[DFT (r2SCAN)] Na2Zn2Si2O7 [Ama2]: vibrational free energy (50 K) = 77 meV/atom, vibrational free energy (100 K) = 75 meV/atom, vibrational free energy (200 K) = 66 meV/atom, vibrational free energy (298 K) = 50 meV/atom, vibrational free energy (600 K) = -34 meV/atom, vibrational free energy (1000 K) = -199 meV/atom